First-principles data

compound & system & theory & remark & smallest bonded N–Si distance [Å] & length of the longest nitrogen–silicon bond [Å] & distance from surface N to the bonded Si atom of the adsorbate [Å] \\
\hline
bare β-Si3N4(0001) & surface N atom (bonded to 2 Si, and to Si of the adsorbate; 0.2 Å below the adsorbate-free surface's top heavy atom) beside reacted SiH2I2 (split into H2ISi (on N and Si) and I (on Si)), coverage 0.67 per nm² & r2SCAN+rVV10 & the surface is metastable, as it has a lower form; other products may be lower & 1.74 & 1.76 & 1.72 \\